Computed values

According to r2SCAN, YMnAl in P4/nmm (remark: doubtful: it includes the strain energy of another functional's geometry) has a formation energy from the elements of -0.27 eV per atom.
According to PBE+U, Co₄Mn₃LiO₁₂ in #204 has a formation energy from the elements of -1.52 eV per atom.
At the LDA level, strontium gallium tantalate in #87 shows a formation energy from the elements of -3.15 eV per atom.
According to PBEsol, ordered GaP₀.₅Sb₀.₅ in #216 has a formation energy from the elements of -0.18 eV per atom.
At the PBEsol+D3 level, ordered Ca₀.₅Sr₀.₅O₂ in #12 (remark: doubtful: it includes the strain energy of another functional's geometry) shows a formation energy from the elements of -2.16 eV per atom.
At the LDA level, TaZr₂C in #194 (remark: doubtful: it includes the strain energy of another functional's geometry) shows a formation energy from the elements of -0.31 eV per atom.
According to PET-OMat-S (machine-learned potential), CuNb₃ in #221 has a formation energy from the elements of 0.15 eV per atom.
According to r2SCAN+rVV10, PbCdO₂ in #129 has a formation energy from the elements of -1.15 eV per atom.
At the PET-OMat-S (machine-learned potential) level, ordered Sn₀.₂₅Ge₀.₆₂₅Si₀.₁₂₅ in #156 shows a formation energy from the elements of 0.08 eV per atom.
At the PBE level, Mn2CoCuSb2 in R3m shows a formation energy from the elements of -0.02 eV per atom.
At the MACE-MPA-0 (machine-learned potential) level, Co2HfGa2 in I4/mmm shows a formation energy from the elements of -0.27 eV per atom.
According to PBEsol, Cs3Rb2Br2I3 in I4/mmm has a formation energy from the elements of -1.75 eV per atom.
According to PBE, Si2GeSn in P3m1 has a formation energy from the elements of 0.12 eV per atom.
At the PBEsol level, ordered In₀.₅Ga₀.₂₅Al₀.₂₅N in #82 shows a formation energy from the elements of -0.52 eV per atom.
According to SevenNet-l3i5 (machine-learned potential), Al₈Cu₂PtRu in #5 has a formation energy from the elements of -0.47 eV per atom.
According to PBE, LuPdGa2 in Cmmm has a formation energy from the elements of -0.67 eV per atom.